First-principles data

Crystal  Symmetry  Method  Result
Cs4Cu3F10  C2  DFT (r2SCAN)  one-dimensional r.m.s. amplitude of vibration of cesium atoms at 0 K 0.047 Å; one-dimensional r.m.s. amplitude of vibration of copper atoms at 0 K 0.046 Å; one-dimensional r.m.s. amplitude of vibration of fluorine atoms at 0 K 0.071 Å
Sr5N2S2  C2/m  r2SCAN and r2SCAN+rVV10  static εr 15